{"formula": "antipolar Pbca phase of Hf0.5Zr0.5O2 with Ba substituted on 6.25% of the cation sites and 3.12% of the O sites vacant for charge compensation", "case": "clamped to the polar phase's (111) plane at +2% biaxial strain, in its own lowest orientation, one quasi-random Hf15Zr15Ba2O62 cell", "xc": "r2SCAN+rVV10", "remark": "not checked against measurements", "calculated bandgap energy (counting any defect levels) [eV]": 4.32}
{"formula": "hydroxylated anatase TiO2(001), with 4.7 terminal OH per nm²", "case": "band of the bend of OH bonded to Ti (mixed with the Ti-O stretch of OH bonded to Ti; the 4th highest in wavenumber of 4 such; one mode per cell), 1.3 nm² cell", "xc": "rev-vdW-DF2", "remark": "such values missed their lab check in r2SCAN+rVV10; the real surface's full reconstruction is left out; less sure, as it couples to atoms that were held", "harm. freq. [cm^-1]": 604}